Formula & Symmetry & System & Method & Result \\
\hline
Fe2MnNi5 & I4/mmm & (001) plane strained biaxially by -2% & DFT-r2SCAN & magnetic moment 1.53 μB/atom \\
Bi2GaLaO6 & R3 & - & DD-RSH-CAM & computed smallest valence-to-conduction band gap at the same k-point 4.778 eV; median of the optical transition energies 8.098 eV \\